First-principles data

| compound | case | method | remark | molecular desorption activation energy from the local Arrhenius slope at 250 °C [eV] | log10 of the molecular desorption rate constant in s⁻¹ at 150 °C | log10 of the molecular desorption rate constant in s⁻¹ at 250 °C | log10 of the molecular desorption rate constant in s⁻¹ at 350 °C |
|---|---|---|---|---|---|---|---|
| amorphous SiO2 with 4.1 OH per nm² | bis(ethylcyclopentadienyl)ruthenium adsorbed on a full inhibitor layer of bis(dimethylamino)dimethylsilane (bound by SiMe2(NMe2)2 + H* → SiC4H12N* + C2H7N; 2.1 per nm²), less one molecule per cell,, 1.45 nm² cell | transition-state theory on rev-vdW-DF2//r²SCAN+rVV10 | not checked against measurements; one patch of a glass that a learned potential made; the reference layer relaxed to a lower form; the slab has a lower form; with estimated vibrations | 0.76 | 9.2 | 10.9 | 12.1 |